WC run on SnGa5Fe10 (Immm) finished: density of states within about 0.4 eV of the Fermi energy = 0.902 states/eV per atom, spin polarization near the Fermi level = -52.05 %, maximum atom-resolved spin moment = 2.147 μ_B
HSE06 run on IrGe (Pnma) finished: calculated electronic band gap = 0.00 eV; vs experimental value: band gap = 0 eV (B13, MnP type, a metal, no gap)
r2SCAN run on Ga (Pa-3) finished: calculated electronic band gap = 0.00 eV; vs experimental value: Ga (phase not stated): band gap = 0 eV (a metal, no gap)
HSE06 run on SnZnAl2N4 (Pm), with the lattice vectors of Sc2ZnSnN4 finished: calculated minimum vertical band gap = 1.678 eV, reciprocal of the direction-averaged inverse hole effective mass = 0.619 m_0
N12-SX run on NbTaO (P4mm) finished: density of states within about 0.2 eV of the Fermi energy = 0.401 states/eV per atom
vdW-DF3-opt1 run on RuRh8 (I4/mmm), +2% biaxial strain in the (001) plane finished: density of states within about 0.2 eV of the Fermi energy = 1.185 states/eV per atom
PBEsol run on PbInHg (C2/m) finished: density = 10.65 g/cc, ⟨d_NN⟩ = 3.071 Å, a-axis length = 6.525 Å, b-axis lattice constant = 6.169 Å, unit-cell edge length c = 8.253 Å, conventional unit cell angle β = 101.3 degrees
rVV10 run on C6H4FNO (P21) finished: density = 1.414 g/cc, ⟨d_NN⟩ = 1.180 Å, a-axis length = 7.048 Å, b-axis lattice constant = 3.631 Å, unit-cell edge length c = 11.92 Å, conventional unit cell angle β = 105.7 degrees
r2SCAN run on rhombohedral FeBiO3 (R3c), shear strain of +5.4% between the [1-100] and [11-20] directions finished: maximum atom-resolved spin moment = 3.876 μ_B, strain energy = 5.799 meV/atom, τ = 2.771 GPa; vs experimental value: unstrained FeBiO3 (R3c): ordered moment = 3.8 μB (for Fe, approximate)
HSE06+D3 run on BTe3O3F15 (P6_3/m), (0001) in-plane biaxial strain of +1.5% finished: calculated electronic band gap = 6.48 eV
r2SCAN run on ordered Mg0.5Cd0.5Te (P4/mmm) finished: density of states within about 0.2 eV of the Fermi energy = 0.275 states/eV per atom, average band velocity magnitude at E_F = 3.628 10⁵ m/s, Hill-averaged shear modulus G_H = 27.33 GPa, E_VRH = 69.77 GPa, second-order elastic constant C11 = 87.16 GPa, second-order elastic constant C12 = 34.78 GPa
MACE-MPA-0 (machine-learned potential) run on InCuMg2Se4 (P1), P1 atomic arrangement with 54% mixed pairs finished: polycrystalline shear wave velocity = 1.925 km/s, Debye characteristic temperature from elastic data = 216.5 K